Relaxed structures from a DFT study of these cases:
- an O vacancy with added N near the interface of amorphous Al2O3 on SnO(001)
- an O vacancy near the interface of amorphous Al2O3 on SnO(001)

They can include metastable forms and reference structures, such as a clean host or a free molecule. Learned potentials proposed many of the starting structures, and made any amorphous part.

A periodic cell (Al50NO122Sn48, charge +1), relaxed in r2SCAN+rVV10:
221
Lattice="10.7281 0 0 0 10.7281 0 0 0 28.4067" pbc="T T T"
Sn 8.177 1.242 1.798
Sn 5.281 3.877 1.827
Sn 8.025 6.626 1.825
Sn 5.533 9.229 1.822
Sn 2.812 1.231 1.917
Sn 10.683 3.969 1.852
Sn 2.647 6.6 1.879
Sn 0.269 9.32 1.971
O 6.719 2.544 2.904
O 1.351 2.608 2.943
O 4.112 7.896 2.947
O 9.517 8.006 2.872
O 9.391 2.625 3.048
O 3.897 5.216 3.016
O 6.574 5.226 2.956
O 9.263 5.313 3.04
O 4.263 10.569 3.006
O 6.948 10.606 2.989
O 9.646 10.67 2.962
O 4.044 2.544 3.145
O 1.211 5.287 3.076
O 6.816 7.904 3.151
O 1.449 7.962 3.202
O 1.585 10.668 3.187
Sn 5.514 1.204 4.147
Sn 7.968 3.924 4.123
Sn 8.211 9.291 4.132
Sn 0.092 1.304 4.177
Sn 2.625 3.919 4.187
Sn 5.35 6.559 4.153
Sn 10.678 6.631 4.189
Sn 2.898 9.271 4.226
Sn 2.705 1.262 6.729
Sn 8.063 1.277 6.716
Sn 5.237 3.899 6.723
Sn 10.605 3.985 6.716
Sn 2.57 6.625 6.714
Sn 7.931 6.641 6.719
Sn 5.408 9.271 6.717
Sn 0.044 9.354 6.717
O 1.278 2.64 7.799
O 6.641 2.576 7.85
O 3.989 7.932 7.817
O 9.352 8.02 7.792
O 9.323 2.653 7.937
O 3.841 5.245 7.871
O 1.162 5.321 7.899
O 6.523 5.263 7.857
O 9.211 5.333 7.905
O 1.306 7.995 7.936
O 4.111 10.607 7.861
O 6.79 10.631 7.873
O 1.422 10.696 7.927
O 9.472 10.691 7.887
O 3.953 2.567 7.992
O 6.669 7.943 7.99
Sn 5.376 1.222 9.029
Sn 0.013 1.315 9.015
Sn 2.543 3.946 9.021
Sn 7.912 3.958 9.013
Sn 5.231 6.593 9.007
Sn 10.609 6.676 9.008
Sn 2.712 9.306 9.024
Sn 8.079 9.325 9.008
Sn 7.695 6.646 11.402
Sn 10.545 3.936 11.523
Sn 7.954 1.305 11.581
Sn 5.096 3.866 11.635
Sn 10.701 9.495 11.572
Sn 2.533 6.662 11.658
Sn 5.255 9.32 11.725
Sn 2.631 1.295 11.816
O 9.222 8.082 12.348
O 6.394 5.269 12.622
O 9.041 5.371 12.559
O 6.542 2.576 12.727
O 1.195 2.692 12.733
O 1.002 5.426 12.685
O 6.698 10.642 12.749
O 9.403 0.011 12.751
O 9.218 2.712 12.773
O 3.729 5.24 12.795
O 6.55 7.918 12.801
O 1.196 8.116 12.901
O 3.828 7.939 12.96
O 1.394 0.024 13.068
O 3.886 2.555 13.081
O 4.036 10.564 13.088
Sn 10.346 6.706 13.518
Sn 7.826 4.023 13.83
Sn 8.014 9.297 13.816
Sn 10.564 1.407 14.04
Sn 2.449 3.981 14.003
Sn 5.229 6.542 13.996
Sn 2.588 9.309 13.953
Sn 5.391 1.279 14.089
O 10.202 4.682 15.548
N 2.735 9.208 15.94
Al 10.072 7.213 15.99
O 1.123 6.65 16.158
O 10.233 8.852 16.454
Al 0.849 4.942 16.662
O 8.488 6.528 16.688
Al 9.02 4.808 16.841
O 2.922 1.382 17.05
Al 2.051 7.9 17.01
O 8.295 0.568 17.16
O 0.04 2.217 17.238
Al 3.281 10.461 17.196
O 8.09 3.44 17.419
O 2.116 4.144 17.438
O 5.287 4.476 17.47
Al 9.231 9.789 17.465
Al 1.726 2.469 17.661
Al 9.162 2.013 17.759
O 7.647 9.025 17.768
O 5.021 9.962 17.779
O 10.34 5.214 17.993
Al 6.716 10.726 17.999
Al 7.696 7.31 18.109
O 3.458 7.483 18.147
Al 6.44 3.41 18.177
O 6.094 1.712 18.535
O 6.01 7.082 18.518
O 1.044 7.624 18.528
Al 4.883 8.436 18.703
O 2.267 10.04 18.69
Al 5.241 5.494 18.868
O 10.007 9.922 19.076
Al 10.533 6.433 19.265
O 8.746 6.752 19.413
O 8.943 1.711 19.464
O 1.694 2.275 19.505
Al 2.563 6.687 19.511
O 6.531 4.525 19.642
Al 0.843 9.091 19.677
O 7.029 10.588 19.8
Al 2.338 0.651 19.875
O 1.254 5.54 20.066
O 3.971 5.743 20.123
Al 5.803 1.254 20.295
Al 8.858 10.57 20.318
O 3.94 1.025 20.504
Al 1.475 3.77 20.518
O 5.033 8.853 20.46
O 10.6 7.784 20.634
O 2.366 7.892 20.825
Al 9.357 2.495 20.933
O 1.251 10.394 20.933
O 5.613 2.782 21.231
Al 8.727 7.193 21.203
O 8.262 8.969 21.202
O 10.7 3.523 21.341
Al 6.623 4.357 21.434
Al 6.548 9.489 21.366
O 2.961 3.706 21.505
O 9.421 0.873 21.693
O 8.22 3.628 21.67
O 7.184 6.298 21.728
Al 3.823 8.427 21.717
Al 3.989 2.311 21.769
O 6.184 0.436 21.935
Al 0.817 6.901 21.91
Al 3.676 5.354 21.999
O 9.907 6.063 22.153
O 4.314 6.974 22.51
Al 1.415 9.908 22.611
O 1.987 5.791 22.724
Al 9.455 4.402 22.762
O 5.334 4.808 22.808
O 3.192 9.704 22.78
O 6.144 8.73 22.923
Al 6.036 6.822 22.977
O 0.826 8.294 23.097
O 3.702 1.605 23.35
Al 9.811 1.061 23.428
Al 6.669 1.108 23.455
O 0.691 0.362 23.654
O 9.855 2.809 23.705
O 8.224 0.452 23.946
O 6.596 2.773 23.952
O 8.413 4.898 24.151
Al 3.969 10.471 24.183
Al 5.161 3.85 24.5
O 3.31 4.182 24.461
Al 1.986 5.354 24.464
O 5.694 0.167 24.667
O 6.396 7.114 24.689
Al 6.188 8.924 24.747
Al 0.755 7.945 24.826
Al 3.033 2.345 24.891
O 0.372 4.837 24.981
O 4.395 8.919 25.151
Al 7.672 3.498 25.263
O 2.198 6.945 25.309
O 9.954 7.239 25.291
O 2.894 0.409 25.418
Al 10.53 3.089 25.358
O 1.389 2.357 25.476
Al 9.367 5.547 25.513
Al 0.975 0.523 25.59
Al 8.358 0.363 25.732
O 9.967 1.081 25.695
O 4.588 2.532 25.699
O 6.264 4.534 25.73
O 0.745 9.43 25.668
O 7.724 9.354 25.846
Al 6.331 6.213 26.213
Al 5.582 1.239 26.296
O 7.292 1.671 26.273
O 9.159 3.824 26.251
Al 3.585 7.75 26.255
Al 8.857 8.055 26.49
O 8.056 6.467 26.665
O 4.846 6.77 26.902
Al 3.121 10.574 27.176
O 2.667 8.824 27.393
O 1.397 0.306 27.452
O 4.734 0.346 27.489
Al 0.817 9.33 27.498
O 9.913 8.715 27.689

A periodic cell (Al50NO122Sn48, charge -1), relaxed in r2SCAN+rVV10:
221
Lattice="10.7281 0 0 0 10.7281 0 0 0 28.4067" pbc="T T T"
Sn 1.823 2.018 1.739
Sn 7.156 1.963 1.696
Sn 4.568 4.588 1.696
Sn 9.983 4.742 1.671
Sn 7.136 7.367 1.672
Sn 9.716 10.132 1.684
Sn 1.807 7.428 1.844
Sn 4.312 9.966 1.875
O 8.62 3.38 2.741
O 5.715 0.563 2.804
O 0.359 0.746 2.827
O 5.913 5.927 2.84
O 3.221 5.995 2.773
O 8.595 6.069 2.783
O 0.331 8.801 2.82
O 5.935 3.244 2.948
O 3.259 3.306 2.942
O 0.567 3.428 2.919
O 0.556 6.119 2.941
O 5.691 8.602 2.875
O 8.382 8.754 2.867
O 3.022 0.629 2.997
O 8.386 0.718 2.988
O 3.01 8.652 3.143
Sn 9.84 2.073 4.016
Sn 7.284 4.66 3.975
Sn 9.797 7.422 4.003
Sn 7.071 10.034 4.041
Sn 4.512 1.951 4.08
Sn 1.902 4.692 4.051
Sn 4.5 7.24 4.068
Sn 1.625 10.092 4.104
Sn 9.974 4.657 6.546
Sn 1.874 1.913 6.575
Sn 7.213 1.913 6.562
Sn 4.606 4.519 6.571
Sn 1.786 7.285 6.568
Sn 7.139 7.296 6.558
Sn 4.383 9.89 6.578
Sn 9.742 10.017 6.571
O 5.786 0.515 7.561
O 0.42 0.622 7.637
O 3.215 5.873 7.587
O 8.586 5.999 7.626
O 3.306 3.179 7.738
O 0.614 3.306 7.7
O 8.662 3.315 7.657
O 5.912 5.875 7.711
O 5.696 8.556 7.719
O 0.335 8.666 7.657
O 8.383 8.674 7.737
O 3.093 0.501 7.759
O 8.457 0.635 7.807
O 5.984 3.198 7.796
O 0.541 5.988 7.78
O 3.022 8.551 7.822
Sn 9.91 1.968 8.85
Sn 7.299 4.604 8.848
Sn 4.564 1.828 8.893
Sn 1.926 4.594 8.863
Sn 4.454 7.184 8.874
Sn 9.824 7.316 8.856
Sn 1.694 9.951 8.876
Sn 7.061 9.972 8.878
Sn 10.122 4.512 11.336
Sn 9.807 10.084 11.334
Sn 7.094 7.111 11.428
Sn 2.03 1.719 11.501
Sn 7.248 1.799 11.512
Sn 4.693 4.43 11.469
Sn 1.906 7.215 11.61
Sn 4.394 9.742 11.923
O 0.359 0.695 12.265
O 3.167 5.604 12.299
O 8.674 5.929 12.253
O 0.087 8.624 12.428
O 0.802 3.235 12.476
O 8.796 3.239 12.487
O 6.049 5.699 12.525
O 5.834 0.464 12.591
O 0.552 5.905 12.625
O 8.49 0.475 12.694
O 3.487 2.977 12.686
O 6.127 3.063 12.839
O 8.023 8.402 12.857
O 3.09 0.303 13.008
O 2.657 8.187 13.335
Sn 9.738 7.257 13.426
Sn 2.086 4.446 13.631
O 5.301 8.833 13.554
Sn 10.014 1.876 13.679
Sn 7.398 4.54 13.717
Sn 4.699 1.794 13.96
Sn 7.109 9.938 14.002
Sn 1.746 9.855 14.285
Sn 4.183 7.433 14.665
O 10.463 4.587 15.586
Al 10.374 6.536 15.852
O 1.474 6.286 16.058
N 3.095 8.848 16.075
Al 1.37 4.541 16.456
O 0.085 8.222 16.652
O 8.919 6.069 16.9
Al 1.867 7.764 16.914
O 2.593 3.554 17.093
Al 9.511 4.396 17.051
O 8.873 0.072 17.275
O 0.562 1.637 17.283
Al 3.841 9.83 17.424
O 8.613 2.98 17.528
O 5.793 4.06 17.607
Al 9.836 9.315 17.593
O 3.389 0.744 17.836
Al 9.687 1.545 17.831
Al 2.179 2.044 17.788
O 8.275 8.559 17.917
O 5.617 9.429 17.912
O 0.253 4.696 18.021
Al 7.301 10.238 18.104
Al 6.942 2.991 18.308
Al 8.327 6.866 18.342
O 4.327 6.723 18.416
O 6.674 1.252 18.636
O 1.697 7.108 18.609
O 6.721 6.657 18.873
Al 5.499 7.931 18.908
O 2.962 9.331 18.934
Al 5.714 5.155 18.959
O 10.667 9.45 19.171
Al 0.458 5.913 19.308
O 9.553 1.263 19.556
O 2.177 1.942 19.646
Al 3.193 6.178 19.617
O 9.422 6.207 19.553
Al 2.997 0.275 19.724
O 7.056 4.091 19.749
Al 1.533 8.59 19.858
O 7.64 10.134 19.906
O 1.854 5.036 20.166
Al 6.397 0.793 20.4
O 4.531 5.164 20.361
Al 9.492 10.105 20.396
O 4.535 0.578 20.587
O 5.639 8.42 20.643
O 0.507 7.3 20.734
Al 2.066 3.319 20.756
Al 9.957 2.045 21.027
O 2.966 7.375 20.967
O 1.896 9.996 21.011
Al 9.388 6.708 21.318
O 8.899 8.494 21.262
O 6.207 2.306 21.365
Al 7.215 3.896 21.516
Al 7.185 9.02 21.475
O 0.546 3.073 21.558
O 3.535 3.179 21.747
O 10.035 0.417 21.781
O 8.816 3.164 21.782
O 7.835 5.821 21.848
Al 4.585 1.791 21.904
Al 4.423 7.933 21.852
Al 1.456 6.437 22.013
O 6.825 10.695 22.05
Al 4.309 4.854 22.157
O 10.548 5.604 22.309
O 4.954 6.502 22.67
Al 2.067 9.491 22.679
O 2.601 5.299 22.846
Al 10.076 3.922 22.88
O 3.825 9.22 22.914
O 5.981 4.332 22.954
O 6.864 8.249 23.043
Al 6.694 6.353 23.09
O 1.463 7.857 23.175
Al 10.471 0.581 23.495
O 4.35 1.081 23.501
Al 7.354 0.612 23.565
O 1.334 10.62 23.786
O 10.454 2.302 23.883
O 7.259 2.272 24.07
O 8.917 10.679 24.075
O 9.081 4.408 24.297
Al 4.631 9.978 24.31
Al 5.83 3.356 24.619
O 3.963 3.675 24.598
Al 2.623 4.83 24.575
O 7.112 6.629 24.797
O 6.38 10.4 24.773
Al 1.413 7.454 24.884
Al 6.897 8.441 24.85
Al 3.701 1.832 25.044
O 1.039 4.302 25.144
O 5.101 8.405 25.207
Al 8.356 2.985 25.375
O 2.853 6.441 25.359
O 10.636 6.726 25.412
Al 0.455 2.546 25.525
O 2.062 1.836 25.649
O 3.571 10.615 25.591
Al 10.053 5.031 25.655
Al 1.656 0 25.77
O 5.264 2.036 25.831
O 6.948 4.024 25.848
O 1.398 8.914 25.771
O 10.66 0.585 25.921
Al 9.062 10.595 25.864
O 8.435 8.859 25.978
Al 7.029 5.707 26.301
Al 4.282 7.207 26.252
Al 6.287 0.743 26.378
O 7.991 1.185 26.367
O 9.821 3.323 26.402
Al 9.558 7.55 26.629
O 8.737 5.972 26.81
O 5.506 6.214 26.936
O 3.391 8.239 27.391
Al 3.853 9.995 27.365
O 5.496 10.506 27.541
Al 1.567 8.683 27.569
O 2.099 10.406 27.649
O 10.644 8.15 27.84

A periodic cell (Al50NO122Sn48, charge -1), relaxed in r2SCAN+rVV10:
221
Lattice="10.7281 0 0 0 10.7281 0 0 0 28.4067" pbc="T T T"
Sn 7.133 1.916 1.711
Sn 1.797 1.981 1.744
Sn 4.575 4.571 1.71
Sn 9.983 4.676 1.681
Sn 7.149 7.318 1.685
Sn 9.693 10.069 1.691
Sn 1.822 7.384 1.838
Sn 4.298 9.951 1.877
O 8.607 3.312 2.747
O 5.682 0.54 2.842
O 0.327 0.688 2.823
O 3.246 5.975 2.806
O 8.616 6.001 2.8
O 5.691 8.579 2.849
O 0.331 8.74 2.81
O 3.244 3.286 2.926
O 5.934 5.903 2.869
O 0.58 6.06 2.933
O 8.383 8.685 2.902
O 2.99 0.611 3.011
O 8.352 0.65 2.998
O 5.92 3.22 2.957
O 0.55 3.37 2.951
O 3.01 8.634 3.141
Sn 9.818 2.008 4.024
Sn 7.289 4.61 3.989
Sn 9.816 7.36 4.009
Sn 4.485 1.933 4.088
Sn 1.902 4.652 4.059
Sn 4.511 7.229 4.075
Sn 1.607 10.048 4.101
Sn 7.051 9.979 4.054
Sn 1.838 1.869 6.582
Sn 7.178 1.851 6.569
Sn 4.615 4.517 6.591
Sn 9.984 4.568 6.554
Sn 1.813 7.237 6.581
Sn 7.16 7.225 6.565
Sn 4.351 9.882 6.587
Sn 9.715 9.927 6.565
O 0.366 0.545 7.619
O 5.728 0.492 7.618
O 8.646 3.21 7.639
O 8.617 5.897 7.645
O 0.337 8.58 7.631
O 0.597 3.228 7.744
O 3.284 3.176 7.71
O 3.256 5.869 7.664
O 5.703 8.532 7.654
O 3.04 0.499 7.802
O 8.402 0.533 7.803
O 5.963 3.174 7.785
O 0.583 5.902 7.769
O 5.945 5.854 7.763
O 3.029 8.548 7.831
O 8.387 8.576 7.769
Sn 9.872 1.874 8.849
Sn 4.523 1.822 8.897
Sn 1.933 4.544 8.879
Sn 7.313 4.532 8.862
Sn 4.493 7.196 8.892
Sn 9.845 7.23 8.859
Sn 1.657 9.903 8.877
Sn 7.037 9.895 8.879
Sn 10.105 4.384 11.332
Sn 9.742 9.901 11.321
Sn 7.075 7.165 11.43
Sn 1.944 1.618 11.527
Sn 7.216 1.717 11.469
Sn 4.731 4.401 11.479
Sn 1.921 7.203 11.494
Sn 4.247 9.79 11.721
O 0.243 0.581 12.235
O 0.211 8.383 12.194
O 8.706 5.779 12.341
O 0.761 3.123 12.53
O 8.77 3.085 12.452
O 3.365 5.728 12.543
O 5.725 0.409 12.591
O 3.454 3.025 12.607
O 6.055 5.741 12.639
O 0.684 5.784 12.565
O 8.379 0.379 12.709
O 6.098 3.077 12.701
O 5.636 8.446 12.671
O 8.305 8.418 12.698
O 2.954 8.351 13.034
O 3.078 0.377 13.092
Sn 9.868 7.143 13.369
Sn 2.058 4.382 13.648
Sn 9.96 1.724 13.684
Sn 7.462 4.438 13.704
Sn 7.053 9.798 13.813
Sn 4.634 1.784 13.916
Sn 4.509 7.024 13.949
Sn 1.885 9.733 14.378
O 10.48 4.603 15.586
Al 10.394 6.556 15.858
O 1.502 6.306 16.029
N 2.986 9.017 16.096
Al 1.381 4.576 16.482
O 0.066 8.207 16.653
O 8.907 6.092 16.871
Al 1.894 7.796 16.876
Al 9.513 4.426 17.045
O 2.611 3.612 17.139
O 8.882 0.103 17.255
O 0.572 1.708 17.271
Al 3.83 9.891 17.426
O 8.62 3.011 17.523
O 5.806 4.104 17.591
Al 9.844 9.336 17.58
Al 9.697 1.577 17.818
Al 2.186 2.095 17.814
O 3.402 0.806 17.876
O 8.278 8.597 17.909
O 5.624 9.483 17.902
O 0.253 4.757 18.014
Al 7.308 10.273 18.103
Al 6.947 3.035 18.303
Al 8.325 6.9 18.319
O 4.338 6.75 18.402
O 6.686 1.295 18.634
O 1.719 7.154 18.588
Al 5.713 5.206 18.938
O 6.722 6.706 18.86
Al 5.493 7.982 18.889
O 3.028 9.367 18.971
O 10.686 9.493 19.15
Al 0.466 5.976 19.299
O 9.573 1.299 19.544
O 9.426 6.258 19.535
Al 3.2 6.216 19.603
Al 3.017 0.321 19.734
O 2.171 1.984 19.667
O 7.06 4.139 19.737
Al 1.562 8.634 19.841
O 7.656 10.178 19.901
O 1.855 5.083 20.162
Al 6.409 0.838 20.398
O 4.536 5.202 20.351
Al 9.512 10.146 20.382
O 4.551 0.627 20.597
O 5.651 8.463 20.632
O 0.519 7.345 20.713
Al 2.073 3.369 20.765
Al 9.969 2.088 21.015
O 2.975 7.412 20.958
O 1.896 10.04 21.006
Al 9.394 6.753 21.303
O 8.914 8.538 21.253
O 6.222 2.353 21.362
Al 7.224 3.944 21.503
Al 7.197 9.062 21.464
O 0.553 3.118 21.566
O 3.546 3.225 21.75
O 10.042 0.461 21.772
O 8.826 3.209 21.766
O 7.843 5.863 21.837
Al 4.432 7.978 21.836
Al 4.601 1.842 21.905
O 6.835 0.009 22.045
Al 1.466 6.478 21.994
Al 4.319 4.902 22.146
O 10.554 5.651 22.293
O 4.964 6.549 22.659
Al 2.072 9.533 22.67
O 2.608 5.341 22.837
Al 10.083 3.968 22.867
O 5.99 4.378 22.95
O 3.832 9.263 22.905
O 6.879 8.291 23.034
Al 6.704 6.396 23.081
O 1.469 7.898 23.16
Al 10.476 0.623 23.483
O 4.363 1.125 23.5
Al 7.364 0.652 23.559
O 1.34 10.662 23.779
O 10.451 2.34 23.882
O 7.268 2.312 24.064
O 8.926 10.717 24.069
O 9.09 4.453 24.286
Al 4.641 10.021 24.299
Al 5.84 3.398 24.613
O 3.972 3.716 24.597
Al 2.632 4.87 24.564
O 7.123 6.671 24.789
Al 6.908 8.482 24.841
O 6.39 10.44 24.769
Al 1.421 7.492 24.866
Al 3.711 1.875 25.04
O 1.048 4.341 25.134
O 5.11 8.446 25.198
O 2.862 6.481 25.347
Al 8.368 3.027 25.361
O 10.646 6.766 25.4
Al 0.462 2.585 25.518
O 2.07 1.876 25.642
Al 10.063 5.071 25.644
O 3.579 10.653 25.582
Al 1.663 0.04 25.757
O 5.274 2.077 25.83
O 6.961 4.064 25.84
O 1.407 8.952 25.754
O 10.67 0.624 25.923
Al 9.071 10.636 25.858
O 8.449 8.898 25.975
Al 4.293 7.244 26.238
Al 7.041 5.748 26.292
Al 6.295 0.782 26.375
O 7.999 1.223 26.363
O 9.829 3.365 26.394
Al 9.573 7.588 26.621
O 8.749 6.012 26.803
O 5.516 6.253 26.926
Al 3.861 10.03 27.35
O 3.399 8.274 27.38
Al 1.581 8.717 27.546
O 5.501 10.545 27.538
O 2.109 10.438 27.64
O 10.668 8.172 27.835

A periodic cell (Al50NO122Sn48, charge +2, net moment 1 μB), relaxed in r2SCAN+rVV10:
221
Lattice="10.7281 0 0 0 10.7281 0 0 0 28.4067" pbc="T T T"
Sn 10.033 4.475 1.834
Sn 7.265 7.109 1.833
Sn 9.872 9.874 1.829
Sn 7.271 1.715 1.855
Sn 1.917 1.756 1.864
Sn 4.645 4.351 1.85
Sn 1.929 7.118 1.906
Sn 4.507 9.715 1.93
O 5.869 0.324 3
O 0.515 0.471 3.038
O 8.681 3.129 2.965
O 3.313 5.715 3.001
O 5.994 5.695 3.01
O 8.674 5.811 3.004
O 0.503 8.523 2.96
O 8.557 8.497 3.022
O 3.184 0.364 3.095
O 3.316 3.045 3.09
O 5.994 3.009 3.092
O 0.62 3.153 3.068
O 0.639 5.833 3.085
O 5.876 8.372 3.053
O 8.533 0.467 3.151
O 3.179 8.381 3.193
Sn 7.344 4.411 4.139
Sn 9.95 7.163 4.138
Sn 4.601 1.691 4.192
Sn 9.955 1.801 4.173
Sn 1.97 4.423 4.186
Sn 4.608 7.023 4.192
Sn 1.819 9.801 4.192
Sn 7.226 9.777 4.181
Sn 10.04 4.377 6.636
Sn 7.298 7.049 6.64
Sn 9.944 9.748 6.649
Sn 1.957 1.664 6.668
Sn 7.304 1.674 6.657
Sn 4.67 4.326 6.659
Sn 1.948 7.04 6.653
Sn 4.575 9.7 6.675
O 5.93 0.312 7.78
O 0.567 0.351 7.794
O 8.608 0.36 7.84
O 0.652 3.031 7.799
O 3.337 2.981 7.815
O 6.017 2.997 7.842
O 8.699 3.036 7.768
O 0.65 5.709 7.824
O 3.328 5.668 7.779
O 6.013 5.673 7.801
O 8.689 5.723 7.765
O 0.551 8.392 7.76
O 5.92 8.361 7.796
O 8.603 8.404 7.81
O 3.245 0.303 7.851
O 3.243 8.35 7.856
Sn 9.996 1.695 8.947
Sn 7.366 4.36 8.94
Sn 9.985 7.052 8.935
Sn 4.64 1.647 8.983
Sn 1.992 4.349 8.952
Sn 4.631 7.004 8.961
Sn 1.885 9.703 8.974
Sn 7.27 9.718 8.961
Sn 10.158 4.251 11.364
Sn 7.24 7.015 11.398
Sn 9.983 9.787 11.443
Sn 7.331 1.596 11.506
Sn 4.768 4.21 11.498
Sn 2.049 7.02 11.488
Sn 2.022 1.48 11.622
Sn 4.506 9.633 11.695
O 8.778 5.676 12.373
O 0.497 8.298 12.353
O 8.807 2.985 12.493
O 0.749 5.644 12.531
O 5.9 0.261 12.644
O 0.484 0.361 12.583
O 0.777 2.989 12.575
O 3.443 5.55 12.561
O 6.123 5.596 12.583
O 8.546 8.356 12.553
O 8.561 0.294 12.702
O 3.476 2.827 12.664
O 6.136 2.936 12.725
O 5.866 8.276 12.67
O 3.179 8.18 12.962
O 3.243 0.16 13.061
Sn 10.003 7.013 13.4
Sn 2.083 4.268 13.718
Sn 7.517 4.328 13.733
Sn 10.027 1.661 13.8
Sn 7.277 9.642 13.815
Sn 4.709 6.819 13.907
Sn 4.755 1.633 13.955
Sn 2.145 9.505 14.254
O 10.521 4.763 15.577
Al 10.458 6.782 15.945
N 3.165 9.045 16.003
O 1.587 6.449 16.108
O 10.595 8.454 16.435
Al 1.32 4.733 16.585
O 8.86 6.236 16.809
Al 9.451 4.569 16.972
Al 2.503 7.652 17.051
O 8.788 0.24 17.196
O 0.514 1.936 17.166
O 2.593 3.834 17.235
O 8.562 3.131 17.404
Al 3.779 10.13 17.364
O 5.756 4.156 17.527
Al 9.708 9.442 17.499
Al 9.649 1.705 17.742
O 3.338 1.016 17.77
Al 2.115 2.277 17.786
O 5.517 9.65 17.836
O 8.117 8.73 17.886
O 0.136 4.898 18.022
O 3.949 7.163 18.145
Al 7.221 10.414 18.067
Al 6.927 3.099 18.215
Al 8.163 7.02 18.231
O 6.591 1.402 18.567
O 6.482 6.773 18.615
O 1.538 7.29 18.564
Al 5.354 8.122 18.765
O 2.817 9.566 18.805
Al 5.732 5.178 18.921
O 10.532 9.62 19.084
Al 0.305 6.132 19.297
O 9.497 1.463 19.463
Al 3.053 6.381 19.53
O 9.254 6.422 19.484
O 2.045 2.11 19.616
Al 2.874 0.458 19.693
O 7.044 4.215 19.679
Al 1.38 8.796 19.739
O 7.553 10.33 19.867
O 1.742 5.238 20.126
O 4.456 5.432 20.164
Al 6.296 0.966 20.342
Al 9.388 10.268 20.335
O 4.429 0.765 20.517
O 5.549 8.565 20.512
Al 1.959 3.516 20.702
O 0.381 7.493 20.669
O 2.874 7.57 20.867
O 1.783 10.17 20.923
Al 9.879 2.225 20.951
O 8.786 8.676 21.221
O 6.121 2.488 21.288
Al 9.26 6.896 21.264
Al 7.073 9.198 21.41
O 0.463 3.244 21.53
Al 7.144 4.058 21.477
O 3.484 3.406 21.607
O 9.923 0.595 21.702
O 8.738 3.333 21.72
Al 4.328 8.124 21.747
Al 4.494 1.99 21.825
O 7.715 5.993 21.773
Al 1.348 6.612 21.93
O 6.677 0.135 21.997
Al 4.216 5.06 22.045
O 10.437 5.781 22.225
O 4.854 6.685 22.552
Al 1.959 9.665 22.593
Al 9.987 4.098 22.822
O 2.51 5.482 22.754
O 3.726 9.404 22.817
O 5.874 4.516 22.87
Al 6.581 6.528 23.024
O 6.725 8.427 22.975
O 1.368 8.031 23.091
Al 10.346 0.755 23.413
O 4.241 1.278 23.416
Al 7.237 0.79 23.5
O 1.218 0.073 23.696
O 10.318 2.468 23.831
O 8.798 0.12 24.005
O 7.151 2.453 24.001
O 8.972 4.599 24.223
Al 4.533 10.162 24.206
O 3.858 3.855 24.52
Al 2.522 5.011 24.484
Al 5.723 3.538 24.551
O 6.993 6.81 24.735
O 6.27 10.576 24.721
Al 1.315 7.626 24.794
Al 6.786 8.618 24.792
Al 3.592 2.028 24.957
O 0.93 4.481 25.037
O 4.982 8.596 25.17
Al 8.256 3.176 25.294
O 2.755 6.617 25.284
O 10.544 6.909 25.35
O 3.45 0.056 25.476
Al 0.345 2.731 25.45
Al 1.538 0.192 25.644
O 1.952 2.015 25.568
Al 9.951 5.216 25.578
O 1.286 9.103 25.668
Al 8.947 0.05 25.792
O 5.149 2.213 25.76
O 6.842 4.208 25.779
O 10.552 0.752 25.869
O 8.354 9.035 25.948
Al 6.933 5.889 26.244
Al 4.18 7.365 26.195
Al 6.164 0.923 26.325
O 7.872 1.354 26.322
O 9.719 3.512 26.333
Al 9.49 7.723 26.585
O 8.644 6.157 26.757
O 5.419 6.408 26.908
Al 3.746 10.153 27.19
O 3.266 8.399 27.342
Al 1.477 8.879 27.427
O 5.332 0.003 27.517
O 2.029 10.573 27.587
O 10.632 8.245 27.819
